Calculated properties

compound; symmetry; system; method; remark; result
m-HfO2; -; F_{O} defect, charge 0, spin 1/2, on the O site with 3 Hf at a mean 2.08 Å, about C1 symmetry, nucleus: Hf with 7 O at 2.04 to 2.25 Å, 3.53 Å from the atom with the most spin; DD-PBE0 on HSE06 geometries; -; net spin on the atom (in its Voronoi cell) 0.011 electrons
diamond cubic Si; Fd-3m; interstitial Cr, charge +1, spin 5/2, about Td symmetry, nucleus: Si with 4 Si at 2.36 Å, 6.09 Å from the atom with the most spin, mean of 24 alike; DD-PBE0 on HSE06 geometries; -; net spin on the atom (in its Voronoi cell) 0.005 electrons
4H-CSi; P63mc; (O_{i} + C_{i}) complex, 4H polytype, charge +1, spin 1/2, about Cs symmetry, nucleus: C with 1 C at 1.44 Å and 3 Si at 1.85 to 1.92 Å, 1.44 Å from the atom with the most spin; r2SCAN on HSE06 geometries; -; net spin on the atom (in its Voronoi cell) 0.063 electrons
bixbyite In2O3; Ia-3; Co_{In} defect, charge +1, spin 1/2, on the In site with 6 O at a mean 2.18 Å, about S6 symmetry, nucleus: Co with 6 O at 1.94 Å, part of the defect and with the most spin; DD-PBE0 on HSE06 geometries; -; net spin on the atom (in its Voronoi cell) 1.294 electrons
low quartz (O2Si); -; (F_{i} + B_{Si}) complex, charge -1, spin 1/2, about C1 symmetry, nucleus: O with 2 Si at 1.68 to 1.85 Å, 2.01 Å from the atom with the most spin; r2SCAN on HSE06 geometries; -; net spin on the atom (in its Voronoi cell) 0.499 electrons
beta-N4Si3; -; Pt_{Si} defect, charge -1, spin 1/2, about C1 symmetry, nucleus: Pt with 4 N at 1.97 to 2.12 Å, part of the defect and with the most spin; DD-PBE0 on HSE06 geometries; -; net spin on the atom (in its Voronoi cell) 0.545 electrons
sinoite (N2OSi2); -; (H_{i} + V_{N}) complex, charge +1, spin 1/2, about C1 symmetry, nucleus: Si with 1 O at 1.60 Å and 2 N at 1.69 to 1.71 Å, with the most spin; HSE; this charge is never the stable one; "net spin on the atom (in its Voronoi cell) 0.255 electrons; net s spin on the atom (in its PAW sphere) 0.037 electrons; net p spin on the atom (in its PAW sphere) 0.081 electrons; net d spin on the atom (in its PAW sphere) 0.017 electrons"
m-O2Zr; -; Zr_{i} defect, charge +1, spin 1/2, about C1 symmetry, nucleus: Zr with 7 O at 2.13 to 2.29 Å and 1 Zr at 2.76 Å, 2.76 Å from the atom with the most spin; PBEsol on HSE06 geometries; -; net spin on the atom (in its Voronoi cell) 0.223 electrons